Computed values

* OH-terminated amorphous SiO₂ (4.1 OH nm⁻²), etch step (*O)3SiF + HBr(g) → (*O)2SiBrF + *OH (HBr breaking the Si-O back bond), Si site with initial bond lengths Si-F 1.56 Å and Si-O 1.61, 1.62, 1.63 Å, breaking the 1.63 Å bond, 1.45 nm² cell: HSE06-D3(BJ)//r2SCAN+rVV10 (remark: one patch of a glass that a learned potential made; one site of one small amorphous model; the surface is metastable, as it has a lower form) calculated gap of the thin slab with its surface states (before the step) 7.30 eV, highest occupied level of the slab (before the step, relative to vacuum) -9.00 eV, lowest unoccupied level of the slab (before the step, relative to vacuum) -1.70 eV, calculated gap of the thin slab with its surface states (at the transition state) 6.34 eV, calculated gap of the thin slab with its surface states (with the products adsorbed) 7.19 eV